Simulation summary

Th3S3H3IBr2 [Cm] by r2SCAN+rVV10 (remark: doubtful) → hole effective mass (harmonic mean over directions) 1.101 m₀
Na2SnGeBr6 [R3] by LDA → hole effective mass (harmonic mean over directions) 0.342 m₀
Mg4GeSe4S [Cm] by HSE06 → hole effective mass (harmonic mean over directions) 0.201 m₀, highest Γ-point phonon frequency of the simulation cell 249.4 1/cm, alloy formation enthalpy from the I4 parent compounds Mg4GeS5 and Mg4GeSe5 6.233 meV per atom
cubic Cs3SeO4H [P-43m, cubic] by mBEEF → hole effective mass (harmonic mean over directions) 0.753 m₀
tetragonal Sr4Sb2O [I4mm, tetragonal] by PBEsol → hole effective mass (harmonic mean over directions) 0.268 m₀, GH 27.27 GPa, polycrystalline Young's modulus (Hill) 67.30 GPa, stiffness matrix element C11 92.48 GPa, stiffness matrix element C12 21.95 GPa
rhombohedral Cd3Be2S4Se [R3m, rhombohedral] by r2SCAN → hole effective mass (harmonic mean over directions) 0.433 m₀
tetragonal zinc indium tin phosphide ZnIn2SnP4 [I-42m, tetragonal] by PBEsol → hole effective mass (harmonic mean over directions) 0.128 m₀, GH 35.83 GPa, polycrystalline Young's modulus (Hill) 91.74 GPa, stiffness matrix element C11 100.1 GPa, stiffness matrix element C12 53.58 GPa
monoclinic lanthanum lutetium tantalum oxide LaLuTa2O8 [C2, monoclinic] by r2SCAN → hole effective mass (harmonic mean over directions) 1.918 m₀